adlayer of acac on Sc/Si-terminated ScSi(010) (axes c < a < b), 1.6 nm² cell, acac: acetylacetonate by RPBE//rev-vdW-DF2 (remark: not checked against measurements) → average formation energy per adsorbate at a coverage of 0.6 nm⁻², relative to gas-phase CH4, H2O and H2 4.29 eV, average formation energy per adsorbate at a coverage of 2.5 nm⁻², relative to gas-phase CH4, H2O and H2 4.07 eV, average formation energy per adsorbate at a coverage of 3.1 nm⁻², relative to gas-phase CH4, H2O and H2 4.23 eV
atomic H adlayer on Rh(211), 1.07 nm² cell by optB88-vdW//rev-vdW-DF2 → adsorbate formation energy averaged over the layer, 0.9 nm⁻², with the chemical potential set by H2(g) -0.52 eV, adsorbate formation energy averaged over the layer, 5.6 nm⁻², with the chemical potential set by H2(g) -0.52 eV, adsorbate formation energy averaged over the layer, 9.4 nm⁻², with the chemical potential set by H2(g) -0.46 eV, adsorbate formation energy averaged over the layer, 11.2 nm⁻², with the chemical potential set by H2(g) -0.44 eV, adsorbate formation energy averaged over the layer, 13.1 nm⁻², with the chemical potential set by H2(g) -0.43 eV, adsorbate formation energy averaged over the layer, 16.9 nm⁻², with the chemical potential set by H2(g) -0.42 eV